r²SCAN+U gives FeP3O9 [P-1] an electron density of states mass of 22 m_e, an effective density of conduction states at 300 K of 2.5e+21 per cm³, a distance to the next conduction band of its spin of 0.01 eV, a hole mass of 9.9 m_e, a hole density of states mass of 6.9 m_e and an effective density of valence states at 300 K of 4.6e+20 per cm³.
r²SCAN+rVV10 predicts that Na₂OsBr₆ [P2₁/c] has an electron density of states mass of 14 m_e, an effective density of conduction states at 300 K of 1.3e+21 per cm³, a distance to the next conduction band of its spin of 0.00 eV, a hole mass of 7.4 m_e, a hole density of states mass of 7.3 m_e and an effective density of valence states at 300 K of 4.9e+20 per cm³.